According to HSE06-D3(BJ)//r²SCAN+rVV10, a neutral N atom on Si's site in clean Si(001)-2×1, with its top layer of P (2.36 nm² cell) (remark: r2SCAN+rVV10 missed its lab check; includes a rearrangement of the surface; its electronic state is in doubt) has a segregation energy from the ninth to the third atomic layer (under a dimer row), negative if favourable of -1.00 eV.